Simulation summary

BaPtAu4 (Cmmm) (at 2 gigapascals) was studied in LAK, where its density of states within about 0.2 eV of the Fermi level equals 0.272 states/eV per atom. LaLu2Zn (P4mm) (in the unit cell of LaSc2Zn) was studied in LDA, where its density of states within about 0.2 eV of the Fermi level equals 1.010 states/eV per atom and its mean Fermi velocity equals 3.224 10⁵ m/s. Within AM05, Ti4CN (I-4m2) is found to have a density of states within about 0.2 eV of the Fermi level of 0.542 states/eV per atom. Within HISS, TaIr (P4/mmm) is found to have a density of states within about 0.2 eV of the Fermi level of 0.602 states/eV per atom and a mean Fermi velocity of 7.470 10⁵ m/s. LaCdSi2 (P-3m1) was studied in r²SCAN, where its density of states within about 0.2 eV of the Fermi level equals 0.364 states/eV per atom. Within TM, L12 Fe3Pt (ε_biax = +2.4% in the (110) plane) is found to have a density of states within about 0.2 eV of the Fermi level of 0.901 states/eV per atom, a mean Fermi velocity of 3.336 10⁵ m/s, a spin polarisation near the Fermi level of -64.49 %, a largest spin moment on one atom of 2.803 μB, an energy relative to the unstrained cell of 5.381 meV/atom and a mean in-plane stress, positive in tension of 3.817 GPa. In the lab, unstrained Fe3Pt (ordered fcc, Pm-3m) shows an ordered moment of 2.7 μB (for Fe). Sc2TiO (Cmmm) (in the unit cell of Sc2ZrO) was studied in r²SCAN+rVV10, where its density of states within about 0.2 eV of the Fermi level equals 0.842 states/eV per atom and its mean Fermi velocity equals 2.802 10⁵ m/s. WH (tungsten monohydride) (P63/mmc) (ε_biax = -1.5% in the (0001) plane) was studied in r²SCAN, where its density of states within about 0.2 eV of the Fermi level equals 0.326 states/eV per atom, its mean Fermi velocity equals 4.983 10⁵ m/s, its energy relative to the unstrained cell equals 7.419 meV/atom and its mean in-plane stress, positive in tension equals -8.992 GPa. Hf3Sb (Pm-3m) was studied in r²SCAN, where its density of states within about 0.2 eV of the Fermi level equals 0.968 states/eV per atom, its mean Fermi velocity equals 3.391 10⁵ m/s, its Drude plasma energy (mean over directions) equals 4.410 eV and its resistivity times mean free path, ρλ (mean over directions) equals 11.04 10⁻¹⁶ Ω m². Ag2CdVS2Te2 (Fmm2) was studied in r²SCAN+rVV10, where its density of states within about 0.2 eV of the Fermi level equals 0.210 states/eV per atom, its spin polarisation near the Fermi level equals 52.23 % and its largest spin moment on one atom equals 1.351 μB. Y4N3 (Pm-3m) was studied in r²SCAN, where its density of states within about 0.2 eV of the Fermi level equals 0.362 states/eV per atom. NiSi2 (nickel disilicide) (I4/mcm) was studied in MS1, where its density of states within about 0.2 eV of the Fermi level equals 0.275 states/eV per atom. AgCuAl (P-3m1) was studied in PBEsol, where its density of states within about 0.2 eV of the Fermi level equals 0.225 states/eV per atom, its elastic constant C11 equals 207.1 GPa, its elastic constant C12 equals 109.7 GPa, its elastic constant C13 equals 75.64 GPa, its elastic constant C33 equals 236.1 GPa and its elastic constant C44 equals 26.89 GPa. Pt2Au3 (R-3m) (ε_biax = +2% in the (0001) plane) was studied in LDA, where its density of states within about 0.2 eV of the Fermi level equals 0.500 states/eV per atom. RhNiZn2 (P4/mmm) was studied in r²SCAN, where its density of states within about 0.2 eV of the Fermi level equals 0.340 states/eV per atom and its mean Fermi velocity equals 5.438 10⁵ m/s. ordered W0.25Mo0.75C (Pmm2) was studied in WC, where its density of states within about 0.2 eV of the Fermi level equals 0.204 states/eV per atom. Within optPBE-vdW, WAlS4 (Cmmm) is found to have a density of states within about 0.2 eV of the Fermi level of 0.613 states/eV per atom. CuInTe2 (R3m) was studied in PBEsol+D3(BJ), where its density of states within about 0.2 eV of the Fermi level equals 0.121 states/eV per atom. Ti2Cu3Ga (R-3m) was studied in r²SCAN+D3(BJ)-ATM, where its density of states within about 0.2 eV of the Fermi level equals 0.509 states/eV per atom, its spin polarisation near the Fermi level equals -10.59 % and its largest spin moment on one atom equals 1.195 μB. Within PBEsol, YNi3Cu2 (P6/mmm) (+1.5% biaxial strain in the (0001) plane) is found to have a density of states within about 0.2 eV of the Fermi level of 0.718 states/eV per atom, an energy relative to the unstrained cell of 5.112 meV/atom and a mean in-plane stress, positive in tension of 3.967 GPa. NbMo3Al4 (Pm) was studied in PBEsol, where its density of states within about 0.2 eV of the Fermi level equals 0.518 states/eV per atom, its shear modulus (Hill average) equals 60.56 GPa, its Young's modulus (Hill average) equals 162.6 GPa, its Poisson's ratio (Hill average) equals 0.343, its longitudinal speed of sound in a polycrystal equals 6.182 km/s and its transverse speed of sound in a polycrystal equals 3.026 km/s. Ti2NbC2 (C2/c) was studied in PBEsol, where its density of states within about 0.2 eV of the Fermi level equals 0.495 states/eV per atom, its shear modulus (Hill average) equals 128.7 GPa, its Young's modulus (Hill average) equals 317.2 GPa, its Poisson's ratio (Hill average) equals 0.232, its longitudinal speed of sound in a polycrystal equals 7.999 km/s and its transverse speed of sound in a polycrystal equals 4.725 km/s. FePt2 (Immm) was studied in LDA, where its density of states within about 0.2 eV of the Fermi level equals 0.979 states/eV per atom, its mean Fermi velocity equals 3.609 10⁵ m/s, its spin polarisation near the Fermi level equals 2.72 % and its largest spin moment on one atom equals 2.886 μB. Within PBEsol, Ag2AuSn2 (P3m1) (in the unit cell of Pd2AuSn2) is found to have a density of states within about 0.2 eV of the Fermi level of 0.337 states/eV per atom, a Drude plasma energy (mean over directions) of 6.611 eV, a Drude plasma energy (in the basal plane) of 7.124 eV, a Drude plasma energy (along c) of 5.442 eV, a resistivity times mean free path, ρλ (mean over directions) of 11.65 10⁻¹⁶ Ω m² and a resistivity times mean free path, ρλ (in the basal plane) of 10.31 10⁻¹⁶ Ω m².